Simulation summary

- ScFe4Ga4Al4 [I4/mmm], neutral Fe-on-Ga antisite, 26-atom cell: DFT (PBEsol) mean outward shift of the defect site's first shell of neighbours -0.034 Å, largest shift of a host atom 0.096 Å
- rhombohedral Ga$_{2}$In$_{5}$As$_{2}$Sb$_{5}$ [#160], neutral Sb-on-In antisite (Sb$_{In}$) (site 3 of 5), calculated in a cell of 42 atoms: r2SCAN meta-GGA mean outward shift of the defect site's first shell of neighbours 0.128 Å, largest shift of a host atom 0.221 Å
- tetragonal AuV [#129], neutral vanadium vacancy (Vac$_{V}$), calculated in a cell of 32 atoms: r2SCAN meta-GGA mean outward shift of the defect site's first shell of neighbours -0.055 Å, largest shift of a host atom 0.147 Å
- cubic Nb$_{4}$Ba$_{3}$O$_{12}$ [#229], neutral O vacancy (V$_{O}$), calculated in a cell of 38 atoms: r2SCAN meta-GGA mean outward shift of the defect site's first shell of neighbours 0.043 Å, largest shift of a host atom 0.045 Å
- In4GaAl2N7 [Cm], neutral In vacancy (site 4 of 4), 28-atom cell: HSE06 hybrid DFT mean outward shift of the defect site's first shell of neighbours 0.159 Å, largest shift of a host atom 0.254 Å
- cubic Ir$_{7}$V [#225], neutral Ir vacancy (Vac$_{Ir}$) (next to 10 Ir and 2 V), calculated in a cell of 32 atoms: r2SCAN meta-GGA mean outward shift of the defect site's first shell of neighbours -0.028 Å, largest shift of a host atom 0.074 Å
- tetragonal AlPt$_{4}$Mg$_{2}$Si$_{3}$ [#115], neutral Al-on-Mg antisite (Al$_{Mg}$), calculated in a cell of 40 atoms: r2SCAN meta-GGA mean outward shift of the defect site's first shell of neighbours -0.006 Å, largest shift of a host atom 0.124 Å
- tetragonal CdBa$_{2}$H$_{6}$ [#139], neutral Ba-on-Cd antisite (Ba$_{Cd}$), calculated in a cell of 36 atoms: DFT (PBEsol) mean outward shift of the defect site's first shell of neighbours 0.235 Å, largest shift of a host atom 0.894 Å
- orthorhombic Al$_{12}$MoW$_{2}$Ti [#25], neutral Al vacancy (V$_{Al}$) (site 7 of 8), calculated in a cell of 32 atoms: r2SCAN meta-GGA mean outward shift of the defect site's first shell of neighbours -0.052 Å, largest shift of a host atom 0.164 Å
- In4Ga2P3As3 [P-4m2], neutral As-on-In antisite (site 1 of 2), 24-atom cell: r2SCAN meta-GGA mean outward shift of the defect site's first shell of neighbours -0.011 Å, largest shift of a host atom 0.025 Å
- rhombohedral Ga$_{4}$Pt$_{2}$RhBa [#166], neutral Ga vacancy (V$_{Ga}$) (13-fold site), calculated in a cell of 32 atoms: r2SCAN meta-GGA mean outward shift of the defect site's first shell of neighbours -0.033 Å, largest shift of a host atom 0.164 Å
- cubic WCoSrBaO$_{6}$ [#216], neutral Sr vacancy (V$_{Sr}$), calculated in a cell of 40 atoms: r2SCAN meta-GGA (remark: not the ground state) mean outward shift of the defect site's first shell of neighbours 0.084 Å, largest shift of a host atom 0.084 Å